DFT results

Mg2Ta2O7 [C2/m], -1% uniaxial strain along [100]; DFT-PBEsol; hole effective mass (harmonic mean over directions): 1.605 mₑ; median optical transition energy: 8.391 eV; strain energy Es: 0.644 meV/atom; uniaxial normal stress (compression negative): -1.499 GPa
NaSeO4 [P-1]; MVS (remark: doubtful); hole effective mass (harmonic mean over directions): 8.582 mₑ
rosiaite (lead metaantimonate), (0001) biaxial strain, ε = -3%; DFT-PBEsol; hole effective mass (harmonic mean over directions): 0.624 mₑ; strain energy Es: 23.52 meV/atom; mean in-plane normal stress in the tension-positive convention: -8.495 GPa
double perovskite LiLa2TaO6, P = 12 GPa; DFT-r2SCAN (remark: doubtful); hole effective mass (harmonic mean over directions): 1.373 mₑ
urea (CH4N2O); GLLB-SC; hole effective mass (harmonic mean over directions): 4.537 mₑ
C4H21NO6 [P21/m], P = 2 GPa; r2SCAN+D4 (remark: doubtful); hole effective mass (harmonic mean over directions): 3.659 mₑ
C5FeO5 [C2/c], P = 2 GPa; r2SCAN+D3(BJ) (remark: doubtful); hole effective mass (harmonic mean over directions): 5.460 mₑ
C8H10N14O4 [P-1], under biaxial strain of +2% in the (001) plane, other dimensions fixed; r2SCAN+D3(BJ); hole effective mass (harmonic mean over directions): 2.138 mₑ; strain energy Es: 0.784 meV/atom; mean in-plane normal stress in the tension-positive convention: 0.602 GPa
CaSc2Te4 [I422]; r2SCAN+rVV10; hole effective mass (harmonic mean over directions): 0.654 mₑ
ordered Al0.8Ga0.2As [I-4]; mBJ; hole effective mass (harmonic mean over directions): 0.285 mₑ
KF5 [I41/amd]; optB88-vdW; hole effective mass (harmonic mean over directions): 0.538 mₑ
C18H14O2S2 [P-1], at 4 GPa; rev-vdW-DF2 (remark: doubtful); hole effective mass (harmonic mean over directions): 1.244 mₑ
InGaAl4Bi2Sb4 [Cm]; EV93; hole effective mass (harmonic mean over directions): 0.079 mₑ
C4H2N4S4 [C2/c], P = 1.5 GPa; DFT (LDA); hole effective mass (harmonic mean over directions): 2.698 mₑ
Zr2Pt3SSe9 [Cm]; rMS-RPBEl; hole effective mass (harmonic mean over directions): 1.011 mₑ
PbZn6Te7 [R3m], fixed CdZn6Te7 cell; DFT-r2SCAN; hole effective mass (harmonic mean over directions): 0.527 mₑ